Within HSE06+D3, C4H20Al4Cl2P2O6 in P-1, no. 2 (remark: doubtful) is found to have a harmonic mean of the directional hole effective masses of 2.315 m₀. Within DFT (PBEsol), Ca2 O6 Ru1 Sc1 in C2/m, no. 12 is found to have a density of states N(E) averaged over approximately E_F ± 0.2 eV of 0.175 states/eV per atom, a spin polarization ratio near the Fermi energy of 40.62 % and a largest atomic spin magnetic moment of 1.875 μ_B. ZrCu2Ga in P63/mmc was studied in PET-MAD-S 1.6 (machine-learned potential), where its G_H equals 58.43 GPa, its E_VRH equals 151.8 GPa, its second-order elastic constant C11 equals 206.7 GPa, its second-order elastic constant C12 equals 113.4 GPa, its second-order elastic constant C13 equals 74.05 GPa and its second-order elastic constant C33 equals 199.8 GPa. Within r2SCAN meta-GGA, Ti5ZnGe2 in I4/mmm is found to have a volume per atom of 15.9 A^3/atom.